| Crystal | Space group | System | Method | Result |
|---|---|---|---|---|
| monoclinic MoRu6 | C2/m, #12 | - | GGA-PBEsol | density of states within about 0.2 eV of the Fermi level 1.063 states/eV per atom |
| cubic gallium (Ga) | Fm-3m, #225 | - | DFT-LDA | density of states within about 0.2 eV of the Fermi level 0.397 states/eV per atom; mean Fermi velocity 15.68 10⁵ m/s |
| MgAu2Ga | Fm-3m | - | PBEsol+SOC | density of states within about 0.2 eV of the Fermi level 0.291 states/eV per atom; mean Fermi velocity 10.60 10⁵ m/s |
| BaCeCo2O6 | P4/mmm | at 2 GPa | GGA-PBEsol | density of states within about 0.2 eV of the Fermi level 0.800 states/eV per atom; spin polarisation near the Fermi level -65.65 % |
| Mn2Co5Pt | P4mm | +3% biaxial strain in the (110) plane | r²SCAN | density of states within about 0.2 eV of the Fermi level 0.660 states/eV per atom; spin polarisation near the Fermi level -55.66 %; largest spin moment on one atom 3.696 μB |
| Sc4CoCu3 | Pmm2 | - | BLYP | density of states within about 0.2 eV of the Fermi level 0.762 states/eV per atom |
| orthorhombic ordered Ge0.5Si3.5C | Imm2, #44 | +1.5% shear strain between [010] and [001] | r2SCAN+SOC | density of states within about 0.2 eV of the Fermi level 0.051 states/eV per atom |
| trigonal TaMoSi2C4 | P3m1, #156 | at 6 GPa | r²SCAN | density of states within about 0.2 eV of the Fermi level 0.380 states/eV per atom |